r2SCAN meta-GGA gives Y5Re2O12 (space group C2/m, no. 12) a site-resolved magnetic moment (Re) of 0.23 μB.

HSE06 hybrid DFT predicts that RaAc2MnS5 (space group I4/mcm, no. 140) has a computed minimum direct band gap of 2.87 eV and a computed band gap including spin-orbit coupling of 2.60 eV.

r2SCAN meta-GGA gives Rb2Pb(SeO4)2 (space group R-3m, no. 166) a band-gap shift per unit pressure of 52.4 meV/GPa, a computed band-gap deformation potential dE_g/d ln V of -2.22 eV and an inverse volume compressibility of 42.4 GPa.

r2SCAN+rVV10 predicts that KYHgSe3 (space group Cmcm, no. 63) has a centroid of the occupied Se 4p PDOS (E_VBM = 0) of -1.83 eV.